Calculated properties

Task: estimate the DFT (r2SCAN) result for MgCdCu2 [Fm-3m].
Answer: near-Fermi-level density of states (DOS, window half-width ≈ 0.2 eV) 0.264 states/eV per atom, Fermi velocity averaged over the Fermi surface 12.77 10⁵ m/s, orientationally averaged unscreened plasma frequency 8.757 eV and orientationally averaged ρλ figure of merit 8.462 10⁻¹⁶ Ω m²

Task: estimate the DFT (LDA) result for hexagonal Ti4Al3 [P6/mmm, #191] (sheared by +4.5% between the [1-100] and [0001] axes).
Answer: near-Fermi-level density of states (DOS, window half-width ≈ 0.2 eV) 0.621 states/eV per atom, strain energy E_s 9.180 meV per atom and shear stress 4.187 GPa

Task: estimate the hybrid DFT (HSE06) result for cubic NbPtCu4 [F-43m, #216] ((110) biaxial strain, ε_∥ = +1.6%, ε_⊥ = 0).
Answer: near-Fermi-level density of states (DOS, window half-width ≈ 0.2 eV) 0.430 states/eV per atom, strain energy E_s 8.639 meV per atom and average in-plane stress (tensile positive) 6.379 GPa

Q: What does DFT (LDA) give for trigonal V2PdAgS4 [P-3m1, #164]?
A: The near-Fermi-level density of states (DOS, window half-width ≈ 0.2 eV) is 0.432 states/eV per atom.